Relaxed structures from a DFT study of In on Si's site at the Si core of the Frank partial of vacancy type in SiC (P63mc)

They can include metastable forms and reference structures, such as a clean host or a free molecule. Learned potentials proposed many of the starting structures, and made any amorphous part.

The defect in the dipole's cell (C360InSi359, charge -2, net moment 1 μB), relaxed in r2SCAN:
720
Lattice="15.9459 -19.0004 0.0069 16.0182 19.0004 0.1043 0 0 12.3107" pbc="T T T"
C 14.195 -6.485 0.044
C 19.477 -6.553 0.06
Si 15.981 -5.929 0.057
Si 21.232 -5.871 0.066
C 16.025 -4.06 0.084
C 21.237 -4.016 0.08
C 10.709 -3.705 0.059
Si 17.789 -3.439 0.085
Si 12.548 -3.334 0.088
Si 22.973 -3.338 0.093
Si 28.198 -2.325 0.097
C 17.858 -1.567 0.106
C 23.066 -1.485 0.134
Si 16.124 -0.934 0.124
Si 21.303 -0.929 0.114
C 16.11 0.93 0.142
C 21.221 0.904 0.11
Si 19.51 1.544 0.115
C 8.988 2.866 0.113
C 24.7 3.134 0.111
C 14.29 3.411 0.138
C 19.489 3.418 0.105
Si 10.733 3.748 0.141
Si 21.259 3.97 0.098
Si 16.032 4.056 0.121
C 10.69 5.607 0.107
Si 7.119 5.748 0.063
C 16.011 5.93 0.103
Si 12.459 6.378 0.106
Si 17.775 6.566 0.095
C 7.13 7.655 0.063
C 12.47 8.256 0.09
Si 10.662 8.689 0.083
Si 15.995 9.076 0.084
C 10.665 10.569 0.068
C 12.688 -1.509 0.162
Si 10.979 -0.868 0.217
C 28.198 -0.387 0.231
Si 14.382 1.551 0.174
C 11.04 0.921 0.274
Si 24.339 1.347 0.304
Si 9.221 1.025 0.387
Si 6.356 0.229 1.224
C 8 -3.318 1.407
Si 4.461 -2.308 1.427
C 4.5 -0.359 1.355
C 16.791 -16.756 1.488
C 18.623 -14.201 1.526
C 13.239 -14.034 1.52
Si 15.033 -13.491 1.524
Si 20.408 -13.519 1.549
C 15.047 -11.568 1.547
C 9.733 -11.082 1.533
Si 13.29 -10.819 1.543
C 7.947 -8.384 1.508
Si 11.516 -8.144 1.542
C 6.168 -5.675 1.481
Si 7.972 -5.225 1.465
C 2.637 -2.906 1.459
Si 0.806 0.317 1.459
C 6.352 2.285 1.48
Si 2.665 2.875 1.479
C 20.405 -11.589 1.573
Si 18.61 -10.998 1.562
C 18.599 -9.099 1.578
C 13.269 -8.924 1.556
C 23.928 -8.746 1.602
Si 16.831 -8.457 1.574
Si 22.121 -8.306 1.594
C 16.842 -6.569 1.594
C 22.118 -6.443 1.604
C 11.52 -6.261 1.555
Si 18.608 -5.939 1.601
Si 13.339 -5.83 1.584
Si 23.87 -5.716 1.611
C 18.637 -4.07 1.62
C 13.395 -3.981 1.623
C 23.845 -3.908 1.619
Si 15.18 -3.417 1.628
Si 20.387 -3.41 1.623
Si 9.818 -3.01 1.601
Si 25.487 -2.961 1.61
C 29.137 -2.971 1.62
C 20.455 -1.556 1.648
Si 24.202 -1.098 1.618
C 30.942 -0.314 1.597
C 25.308 0.429 1.612
Si 27.233 0.49 1.618
Si 22.197 1.504 1.616
C 27.378 2.516 1.607
Si 29.19 3.017 1.606
Si 8.038 3.309 1.627
C 22.096 3.366 1.639
Si 23.885 3.818 1.647
Si 18.647 4.049 1.648
C 8.032 5.219 1.614
C 23.935 5.667 1.634
C 13.372 5.842 1.647
C 18.643 5.927 1.634
Si 25.758 6.019 1.634
Si 9.779 6.1 1.638
Si 15.128 6.536 1.64
Si 20.423 6.495 1.628
C 9.801 7.983 1.624
Si 7.986 8.378 1.604
C 15.125 8.422 1.625
C 20.422 8.384 1.618
Si 23.996 8.723 1.622
Si 13.331 8.945 1.626
Si 18.661 9.07 1.619
C 13.321 10.844 1.612
C 18.647 10.971 1.607
Si 11.511 11.312 1.604
Si 22.205 11.413 1.605
Si 16.863 11.629 1.608
C 11.497 13.229 1.596
C 16.849 13.549 1.596
Si 13.231 14.084 1.607
Si 18.644 14.17 1.586
Si 14.989 16.747 1.591
C 15.269 -1.553 1.664
Si 13.546 -0.913 1.697
Si 18.713 -0.937 1.65
C 13.561 0.928 1.726
C 18.674 0.926 1.658
Si 16.95 1.561 1.675
C 11.677 3.323 1.69
C 16.893 3.439 1.66
Si 13.41 3.991 1.675
C 9.949 -1.177 1.786
Si 11.825 1.509 1.787
C 8.764 -0.069 2.036
C 7.286 -0.561 2.607
Si 7.183 -2.511 2.901
Si 3.574 0.303 2.932
C 14.055 -16.694 3.039
Si 15.878 -16.103 3.034
Si 8.85 -7.848 3.046
C 8.835 -5.947 3.022
Si 5.316 -4.95 3.013
C 5.352 -3.005 2.974
C 1.742 -0.328 2.981
C 3.593 2.236 3.009
Si 5.406 2.907 3.029
C 15.92 -14.173 3.06
Si 17.715 -13.558 3.069
Si 12.389 -13.295 3.062
C 17.721 -11.638 3.095
C 12.391 -11.376 3.079
Si 15.945 -10.97 3.09
Si 21.267 -10.886 3.121
Si 10.642 -10.564 3.072
C 15.937 -9.073 3.107
C 21.254 -9 3.127
C 10.605 -8.67 3.076
Si 14.18 -8.364 3.101
Si 19.475 -8.436 3.122
Si 24.803 -8.039 3.146
C 19.48 -6.55 3.138
C 14.195 -6.485 3.121
C 24.806 -6.175 3.148
Si 15.981 -5.929 3.135
Si 21.237 -5.867 3.143
Si 10.662 -5.57 3.093
Si 26.525 -5.252 3.147
C 10.708 -3.705 3.136
C 26.494 -3.327 3.147
Si 28.178 -2.332 3.145
Si 29.983 0.345 3.13
C 5.387 4.871 3.08
Si 7.12 5.747 3.141
C 7.131 7.654 3.14
C 10.668 10.565 3.146
C 21.307 10.845 3.145
C 15.98 10.975 3.149
Si 19.543 11.582 3.143
C 14.159 13.48 3.144
C 19.535 13.503 3.127
Si 15.937 14.181 3.135
C 15.922 16.107 3.126
Si 17.739 16.747 3.104
C 16.025 -4.06 3.162
C 21.249 -4.006 3.155
Si 17.79 -3.438 3.163
Si 12.547 -3.334 3.165
Si 22.991 -3.318 3.153
C 17.857 -1.567 3.187
C 12.686 -1.509 3.239
C 23.148 -1.431 3.16
Si 16.125 -0.934 3.203
Si 21.351 -0.906 3.168
C 28.104 -0.275 3.164
C 16.116 0.93 3.22
C 21.276 0.914 3.174
Si 24.484 1.252 3.207
Si 19.548 1.54 3.188
C 8.988 2.866 3.191
C 24.729 3.103 3.158
Si 26.559 3.32 3.151
C 14.291 3.411 3.216
C 19.494 3.416 3.185
Si 10.733 3.748 3.218
Si 21.261 3.97 3.181
Si 16.033 4.055 3.198
C 26.614 5.259 3.163
C 10.69 5.606 3.184
C 21.28 5.843 3.171
C 16.011 5.929 3.18
Si 23.078 6.331 3.168
Si 12.46 6.376 3.183
Si 17.776 6.565 3.172
C 23.077 8.209 3.161
C 12.471 8.253 3.168
C 17.772 8.459 3.159
Si 10.664 8.686 3.161
Si 21.324 8.952 3.156
Si 15.996 9.075 3.161
Si 14.181 11.549 3.151
Si 10.978 -0.868 3.294
Si 14.385 1.551 3.252
C 11.039 0.921 3.352
Si 9.22 1.025 3.465
Si 6.358 0.229 4.302
C 4.505 -0.358 4.433
Si 7.972 -5.225 4.543
C 8 -3.318 4.485
C 2.641 -2.907 4.537
Si 4.464 -2.308 4.504
Si 0.803 0.318 4.53
C 16.793 -16.756 4.567
C 18.623 -14.201 4.604
C 13.244 -14.032 4.599
Si 15.037 -13.489 4.604
Si 20.408 -13.519 4.627
C 15.048 -11.568 4.625
C 9.736 -11.091 4.606
Si 18.61 -10.998 4.64
Si 13.29 -10.82 4.621
C 13.269 -8.925 4.634
C 7.949 -8.383 4.585
Si 11.517 -8.142 4.62
C 11.52 -6.26 4.633
C 6.168 -5.675 4.559
C 6.353 2.286 4.558
Si 2.667 2.875 4.558
C 20.405 -11.59 4.651
C 18.6 -9.098 4.655
C 23.928 -8.75 4.681
Si 16.831 -8.457 4.651
Si 22.121 -8.307 4.671
C 16.843 -6.568 4.671
C 22.12 -6.442 4.68
Si 18.61 -5.937 4.678
Si 13.339 -5.83 4.662
Si 23.87 -5.71 4.684
C 18.643 -4.066 4.696
C 13.394 -3.98 4.7
C 23.845 -3.895 4.689
Si 15.178 -3.417 4.705
Si 20.396 -3.402 4.695
Si 9.818 -3.01 4.679
Si 25.491 -2.958 4.687
C 29.126 -2.946 4.68
C 15.265 -1.553 4.74
C 20.484 -1.545 4.708
Si 24.229 -1.071 4.691
Si 18.731 -0.936 4.719
C 30.921 -0.313 4.662
C 25.358 0.443 4.683
Si 27.233 0.52 4.68
C 18.695 0.926 4.731
Si 22.268 1.469 4.721
Si 16.962 1.561 4.749
C 27.388 2.528 4.69
Si 29.198 3.024 4.687
Si 8.038 3.309 4.705
C 22.114 3.342 4.711
C 16.894 3.438 4.737
Si 23.899 3.791 4.698
Si 18.647 4.047 4.722
C 8.032 5.219 4.692
C 23.942 5.65 4.699
C 13.372 5.842 4.725
C 18.642 5.927 4.711
Si 25.764 6.003 4.702
Si 9.78 6.1 4.716
Si 15.129 6.535 4.717
Si 20.42 6.5 4.704
C 9.801 7.983 4.702
Si 7.985 8.375 4.682
C 15.126 8.42 4.703
C 20.419 8.388 4.696
Si 23.998 8.725 4.698
Si 13.332 8.941 4.704
Si 18.66 9.072 4.696
C 13.322 10.837 4.69
C 18.647 10.971 4.685
Si 11.514 11.305 4.685
Si 22.206 11.413 4.683
Si 16.864 11.628 4.685
C 11.501 13.218 4.68
C 16.852 13.547 4.673
Si 13.228 14.086 4.678
Si 18.646 14.17 4.664
Si 14.986 16.75 4.662
Si 13.544 -0.913 4.774
C 13.56 0.928 4.801
C 11.677 3.323 4.768
Si 13.41 3.991 4.752
C 9.949 -1.177 4.864
Si 11.824 1.509 4.864
C 8.764 -0.069 5.114
C 7.286 -0.562 5.686
Si 7.183 -2.511 5.979
Si 3.574 0.303 6.006
C 14.055 -16.695 6.118
Si 15.878 -16.103 6.115
C 15.92 -14.173 6.139
Si 17.715 -13.559 6.147
Si 12.388 -13.296 6.141
Si 10.641 -10.564 6.146
Si 8.85 -7.848 6.124
C 8.835 -5.947 6.1
Si 5.317 -4.95 6.091
C 5.352 -3.005 6.053
C 1.742 -0.328 6.052
C 3.593 2.236 6.087
Si 5.406 2.907 6.107
C 17.721 -11.638 6.173
C 12.39 -11.376 6.156
Si 15.945 -10.97 6.169
Si 21.267 -10.886 6.198
C 15.937 -9.073 6.184
C 21.254 -8.999 6.205
C 10.605 -8.67 6.152
Si 14.18 -8.364 6.178
Si 19.475 -8.436 6.199
Si 24.803 -8.039 6.221
C 14.195 -6.485 6.198
C 19.48 -6.55 6.215
C 24.806 -6.174 6.221
Si 15.981 -5.929 6.212
Si 21.237 -5.867 6.219
Si 10.662 -5.57 6.171
Si 26.525 -5.252 6.226
C 16.025 -4.06 6.238
C 21.249 -4.006 6.23
C 10.708 -3.705 6.214
Si 17.79 -3.438 6.236
Si 12.547 -3.334 6.243
Si 22.991 -3.318 6.226
C 26.494 -3.327 6.226
Si 28.177 -2.332 6.216
C 23.148 -1.431 6.226
Si 21.352 -0.906 6.246
C 28.102 -0.276 6.192
Si 29.983 0.345 6.207
Si 24.488 1.252 6.153
C 24.725 3.1 6.235
Si 26.558 3.319 6.236
Si 21.26 3.972 6.241
C 5.387 4.871 6.158
C 26.612 5.258 6.24
Si 7.12 5.747 6.219
C 21.279 5.844 6.239
Si 23.078 6.331 6.231
Si 17.776 6.566 6.249
C 7.131 7.654 6.219
C 23.077 8.209 6.233
C 12.471 8.253 6.246
C 17.772 8.459 6.237
Si 10.664 8.686 6.24
Si 21.324 8.952 6.232
Si 15.996 9.075 6.239
C 10.668 10.565 6.226
C 21.307 10.845 6.223
C 15.98 10.975 6.227
Si 14.181 11.549 6.225
Si 19.543 11.582 6.221
C 14.159 13.479 6.213
C 19.535 13.503 6.205
Si 15.937 14.181 6.209
C 15.922 16.106 6.196
Si 17.739 16.747 6.179
C 17.856 -1.567 6.252
C 12.686 -1.509 6.317
Si 16.124 -0.934 6.274
C 16.115 0.93 6.29
C 21.276 0.916 6.268
Si 19.548 1.541 6.269
Si 14.385 1.551 6.326
C 8.988 2.866 6.269
C 14.291 3.411 6.293
C 19.493 3.417 6.259
Si 10.733 3.748 6.296
Si 16.033 4.055 6.275
C 10.69 5.606 6.262
C 16.011 5.929 6.258
Si 12.46 6.377 6.261
Si 10.978 -0.868 6.372
C 11.039 0.921 6.429
Si 9.22 1.025 6.543
Si 6.356 0.229 7.381
C 4.5 -0.359 7.511
C 16.791 -16.756 7.646
C 6.168 -5.675 7.637
Si 7.972 -5.225 7.621
C 8 -3.318 7.563
C 2.637 -2.906 7.615
Si 4.461 -2.308 7.582
Si 0.806 0.316 7.602
C 6.352 2.286 7.636
Si 2.665 2.875 7.636
C 18.623 -14.201 7.682
C 13.238 -14.035 7.677
Si 15.033 -13.491 7.683
Si 20.408 -13.519 7.705
C 15.047 -11.568 7.703
C 20.405 -11.589 7.73
C 9.732 -11.082 7.68
Si 18.61 -10.998 7.718
Si 13.289 -10.819 7.699
C 18.599 -9.099 7.733
C 13.269 -8.925 7.711
Si 16.831 -8.457 7.729
C 7.947 -8.384 7.663
Si 22.12 -8.306 7.748
Si 11.516 -8.144 7.697
C 16.842 -6.569 7.748
C 11.52 -6.261 7.711
Si 13.339 -5.83 7.739
C 29.137 -2.972 7.739
C 30.943 -0.314 7.726
Si 27.229 0.49 7.744
Si 13.231 14.084 7.748
Si 18.644 14.17 7.741
Si 14.989 16.746 7.733
C 23.928 -8.745 7.76
C 22.118 -6.443 7.757
Si 18.608 -5.939 7.755
Si 23.87 -5.715 7.758
C 18.637 -4.069 7.772
C 13.395 -3.98 7.777
C 23.844 -3.907 7.759
Si 15.18 -3.417 7.782
Si 20.387 -3.41 7.767
Si 9.818 -3.01 7.757
Si 25.487 -2.962 7.766
C 15.269 -1.553 7.816
C 20.454 -1.555 7.767
Si 24.2 -1.099 7.766
Si 18.712 -0.937 7.787
C 25.297 0.432 7.759
C 18.672 0.926 7.803
Si 22.178 1.509 7.83
Si 16.948 1.561 7.823
C 27.376 2.515 7.773
Si 29.189 3.017 7.769
Si 8.038 3.309 7.783
C 11.677 3.323 7.846
C 16.893 3.439 7.813
C 22.092 3.37 7.784
Si 23.883 3.816 7.753
Si 13.409 3.991 7.83
Si 18.646 4.049 7.797
C 8.032 5.219 7.77
C 23.934 5.665 7.765
C 13.372 5.842 7.803
C 18.643 5.928 7.788
Si 25.757 6.019 7.772
Si 9.779 6.1 7.794
Si 15.128 6.536 7.795
Si 20.423 6.496 7.78
C 9.801 7.983 7.78
Si 7.986 8.378 7.761
C 15.125 8.422 7.781
C 20.422 8.384 7.773
Si 23.996 8.723 7.773
Si 13.331 8.945 7.781
Si 18.661 9.071 7.774
C 13.321 10.844 7.768
C 18.647 10.971 7.763
Si 11.511 11.312 7.767
Si 22.205 11.413 7.761
Si 16.863 11.629 7.763
C 11.497 13.229 7.764
C 16.849 13.549 7.751
C 9.949 -1.177 7.942
Si 13.546 -0.913 7.851
C 13.561 0.928 7.877
Si 11.825 1.509 7.941
C 8.764 -0.069 8.192
C 7.285 -0.561 8.763
C 5.351 -3.005 9.13
Si 7.182 -2.511 9.057
C 28.201 -0.389 9.122
C 1.732 -0.328 9.133
Si 3.569 0.303 9.086
Si 24.335 1.344 9.084
C 14.039 -16.703 9.197
Si 15.866 -16.107 9.193
C 15.918 -14.175 9.216
Si 17.713 -13.56 9.224
Si 12.383 -13.291 9.219
C 17.721 -11.639 9.25
C 12.389 -11.373 9.234
Si 15.946 -10.968 9.246
Si 10.638 -10.567 9.225
C 10.603 -8.672 9.231
Si 8.849 -7.849 9.201
C 8.835 -5.948 9.178
Si 10.662 -5.57 9.249
Si 5.316 -4.95 9.169
C 3.591 2.236 9.165
Si 5.405 2.907 9.185
C 5.387 4.871 9.236
Si 21.267 -10.884 9.277
C 15.937 -9.072 9.261
C 21.255 -8.996 9.284
Si 14.18 -8.364 9.256
Si 19.473 -8.437 9.277
Si 24.802 -8.03 9.303
C 19.477 -6.553 9.293
C 14.195 -6.485 9.276
C 24.803 -6.16 9.304
Si 15.981 -5.929 9.289
Si 21.232 -5.871 9.297
Si 26.518 -5.229 9.311
C 16.025 -4.06 9.316
C 21.237 -4.016 9.306
C 10.709 -3.705 9.292
Si 17.789 -3.439 9.315
Si 12.548 -3.334 9.32
Si 22.973 -3.337 9.288
C 26.485 -3.288 9.312
Si 28.199 -2.326 9.263
C 17.858 -1.567 9.333
C 23.066 -1.483 9.256
Si 21.302 -0.929 9.301
Si 29.975 0.321 9.265
C 21.214 0.904 9.331
Si 19.504 1.545 9.342
C 8.988 2.866 9.346
C 24.698 3.131 9.284
C 19.488 3.419 9.339
Si 26.539 3.361 9.302
Si 21.257 3.972 9.328
C 26.597 5.285 9.302
C 10.69 5.607 9.34
Si 7.119 5.748 9.297
C 21.279 5.841 9.325
C 16.011 5.93 9.335
Si 23.08 6.322 9.314
Si 12.459 6.378 9.339
Si 17.775 6.566 9.326
C 7.13 7.655 9.297
C 23.079 8.203 9.314
C 12.47 8.256 9.323
C 17.771 8.46 9.315
Si 10.662 8.689 9.317
Si 21.325 8.949 9.311
Si 15.995 9.076 9.317
C 10.665 10.569 9.304
C 21.307 10.843 9.301
C 15.978 10.978 9.305
Si 14.179 11.555 9.305
Si 19.542 11.582 9.299
C 14.155 13.489 9.295
C 19.534 13.503 9.283
Si 15.935 14.185 9.289
C 15.917 16.109 9.276
Si 17.734 16.748 9.258
C 12.687 -1.509 9.394
Si 10.979 -0.868 9.45
Si 16.124 -0.934 9.353
C 16.11 0.931 9.369
Si 14.381 1.551 9.404
C 14.29 3.411 9.371
Si 10.733 3.748 9.374
Si 16.032 4.056 9.352
C 11.04 0.921 9.507
Si 9.221 1.025 9.62
Si 6.355 0.229 10.458
C 8 -3.318 10.64
C 4.499 -0.359 10.588
C 16.787 -16.758 10.722
C 7.947 -8.385 10.741
C 6.168 -5.676 10.714
Si 7.972 -5.225 10.698
C 2.636 -2.906 10.692
Si 4.46 -2.308 10.66
Si 0.79 0.316 10.686
C 6.352 2.285 10.713
Si 2.663 2.874 10.713
C 18.622 -14.202 10.759
C 13.249 -14.016 10.754
Si 15.036 -13.482 10.759
Si 20.407 -13.52 10.782
C 15.051 -11.562 10.781
C 20.405 -11.589 10.807
C 9.729 -11.09 10.762
Si 18.609 -10.999 10.795
Si 13.291 -10.819 10.776
C 18.598 -9.1 10.81
C 13.269 -8.924 10.789
C 23.928 -8.745 10.836
Si 16.83 -8.458 10.806
Si 22.124 -8.298 10.826
Si 11.516 -8.144 10.775
C 16.841 -6.569 10.826
C 22.125 -6.428 10.836
C 11.52 -6.261 10.788
Si 18.607 -5.94 10.833
Si 13.339 -5.83 10.817
Si 23.877 -5.677 10.84
C 23.853 -3.845 10.844
Si 9.818 -3.01 10.834
C 29.123 -2.938 10.835
Si 25.484 -2.834 10.843
C 30.911 -0.318 10.818
In 27.07 0.459 10.832
C 27.341 2.721 10.847
Si 29.169 3.034 10.843
C 8.032 5.219 10.847
Si 7.985 8.379 10.838
C 13.32 10.844 10.845
C 18.646 10.971 10.84
Si 11.512 11.315 10.841
Si 22.205 11.412 10.838
Si 16.863 11.63 10.841
C 11.498 13.23 10.835
C 16.849 13.55 10.829
Si 13.225 14.1 10.833
Si 18.643 14.17 10.819
Si 14.98 16.75 10.817
C 18.636 -4.069 10.851
C 13.395 -3.98 10.855
Si 15.18 -3.417 10.86
Si 20.389 -3.413 10.851
C 15.27 -1.553 10.895
C 20.462 -1.554 10.863
Si 23.928 -1.037 10.851
Si 13.546 -0.913 10.929
Si 18.712 -0.938 10.874
C 23.864 0.785 10.853
C 18.663 0.925 10.887
Si 22.075 1.445 10.872
Si 16.94 1.561 10.905
Si 8.038 3.309 10.86
C 11.677 3.323 10.923
C 22.099 3.312 10.866
C 16.89 3.439 10.892
Si 23.886 3.775 10.855
Si 13.409 3.992 10.908
Si 18.642 4.051 10.879
C 23.93 5.636 10.855
C 13.372 5.843 10.881
C 18.642 5.929 10.867
Si 25.753 6.007 10.858
Si 9.779 6.101 10.872
Si 15.128 6.537 10.873
Si 20.421 6.499 10.86
C 9.8 7.984 10.858
C 15.124 8.423 10.859
C 20.421 8.386 10.851
Si 23.996 8.722 10.853
Si 13.331 8.946 10.859
Si 18.66 9.072 10.852
C 9.949 -1.177 11.019
C 13.561 0.928 10.957
Si 11.825 1.509 11.019
C 8.764 -0.069 11.27
C 7.285 -0.561 11.84
Si 7.182 -2.511 12.134
Si 5.316 -4.95 12.246
C 5.351 -3.005 12.208
C 1.732 -0.328 12.21
Si 3.569 0.302 12.163
C 3.591 2.236 12.241
C 14.039 -16.702 12.27
Si 15.866 -16.107 12.266
C 15.918 -14.174 12.293
Si 17.713 -13.56 12.302
Si 12.384 -13.291 12.295
C 17.721 -11.639 12.329
C 12.39 -11.372 12.312
Si 15.946 -10.968 12.324
Si 10.638 -10.566 12.304
C 15.938 -9.072 12.341
C 10.603 -8.672 12.308
Si 14.18 -8.364 12.334
Si 8.849 -7.849 12.279
C 8.834 -5.948 12.255
Si 10.662 -5.57 12.326
Si 5.405 2.907 12.262
C 5.387 4.871 12.313
Si 17.734 16.748 12.336
Si 21.267 -10.884 12.353
C 21.255 -8.996 12.359
Si 19.473 -8.438 12.354
Si 24.802 -8.03 12.375
C 24.803 -6.16 12.375
Si 26.518 -5.229 12.373
C 26.485 -3.289 12.372
Si 29.973 0.322 12.382
Si 26.541 3.363 12.397
C 26.598 5.285 12.411
C 21.28 5.84 12.396
Si 23.08 6.322 12.396
C 23.079 8.203 12.392
C 17.771 8.46 12.393
Si 21.326 8.95 12.389
C 21.307 10.844 12.379
C 15.978 10.978 12.382
Si 14.179 11.555 12.381
Si 19.543 11.582 12.376
C 14.155 13.489 12.373
C 19.534 13.503 12.36
Si 15.935 14.185 12.367
C 15.917 16.109 12.356
